Calculated properties

With RPBE, we obtain for a pair made of a substitutional vanadium atom and a lattice vacancy in hexagonal close-packed elemental ruthenium (most stable configuration on the diffusion path) (remark: a rival form or path lies close; the same calculation in PBEsol missed its lab check) a lowest principal value of the force dipole tensor (positive when it dilates the crystal) of -8.2 eV, an intermediate principal elastic dipole component (sign convention: positive = expansive) of -8.0 eV and a highest principal component of the elastic dipole tensor, P_max (positive for expansion of the host) of -7.8 eV.
With r²SCAN, we obtain for a substitutional antimony atom in face-centered cubic gold (remark: the same calculation in PBEsol missed its lab check) a relaxation volume of 7.0 Å³, a slope of the defect formation energy versus biaxial strain in the (111) plane (tensile positive) of -36 meV/% and a strain derivative of the defect formation energy under uniaxial tension along [100] of -4 meV/%.